First-principles data

Calculations on La2O6SnYb (space group R-3, no. 148) with DFT (r2SCAN) yield a formation energy from the elements of -3.07 eV atom⁻¹.
With DFT (r2SCAN), we obtain for Al3CaLaO7 (space group Cmm2, no. 35) a formation energy from the elements of -3.44 eV atom⁻¹.
With r2SCAN+rVV10, we obtain for KBe2NpBr8 (space group R-3) a formation energy from the elements of -1.50 eV atom⁻¹.
With r2SCAN+rVV10, we obtain for Br2PSbSr4 (space group P2/m, no. 10) a formation energy from the elements of -1.75 eV atom⁻¹.
Calculations on F6PdTc (space group R-3, no. 148) with DFT (r2SCAN) yield a formation energy from the elements of -2.09 eV atom⁻¹.
With DFT (r2SCAN), we obtain for BaSrCa2Au (space group P4/mmm) a formation energy from the elements of -0.34 eV atom⁻¹.
With DFT (r2SCAN), we obtain for Ti5Zn (space group Cmmm, no. 65) a formation energy from the elements of -0.07 eV atom⁻¹.
Calculations on Au4GaMgZn2 (space group R-3m, no. 166) with DFT (r2SCAN) yield a formation energy from the elements of -0.28 eV atom⁻¹.
Calculations on CaLaPt4Sn2 (space group P-6m2) with DFT (r2SCAN) yield a formation energy from the elements of -0.92 eV atom⁻¹.
Calculations on InGa5 (space group Cmmm) with DFT (r2SCAN) yield a formation energy from the elements of 0.13 eV atom⁻¹.
With r2SCAN+rVV10, we obtain for C16H16CuO4 (space group P-1) a formation energy from the elements of -0.22 eV atom⁻¹.
Calculations on CsRbGeSeS2 (space group C2/m) with r2SCAN+rVV10 yield a formation energy from the elements of -1.11 eV atom⁻¹.
With r2SCAN+rVV10, we obtain for C8H14N2O5 (space group Cc, no. 9) a formation energy from the elements of -0.52 eV atom⁻¹.
Calculations on Al2Cu8Ga (space group C2/m, no. 12) with DFT (r2SCAN) yield a formation energy from the elements of -0.15 eV atom⁻¹.
With DFT (r2SCAN), we obtain for AgSc2Sn4 (space group I4/mmm, no. 139) a formation energy from the elements of -0.33 eV atom⁻¹.
With r2SCAN+U, we obtain for Na4AlCr3O8 (space group R-3m) a formation energy from the elements of -2.42 eV atom⁻¹.
With DFT (r2SCAN), we obtain for HfCoCuAl (space group P-3m1) a formation energy from the elements of -0.38 eV atom⁻¹.
Calculations on CuSi2SrZn (space group I-4m2, no. 119) with DFT (r2SCAN) yield a formation energy from the elements of -0.38 eV atom⁻¹.
With r2SCAN+rVV10, we obtain for AlBi9Ca11 (space group Iba2, no. 45) a formation energy from the elements of -1.01 eV atom⁻¹.
With r2SCAN+rVV10, we obtain for Bi5CuS8 (space group F-43m, no. 216) a formation energy from the elements of -0.34 eV atom⁻¹.
With DFT (r2SCAN), we obtain for Ba2Au (space group Pbca) a formation energy from the elements of -0.55 eV atom⁻¹.
Calculations on Ca3Pd2Sr2 (space group C2/m, no. 12) with DFT (r2SCAN) yield a formation energy from the elements of -0.43 eV atom⁻¹.
Calculations on Ba2CuNi4Si4 (space group C2/m, no. 12) with DFT (r2SCAN) yield a formation energy from the elements of -0.50 eV atom⁻¹.
Calculations on C12H8Br2CuN4Se2 (space group P-1, no. 2) with r2SCAN+rVV10 yield a formation energy from the elements of 0.07 eV atom⁻¹.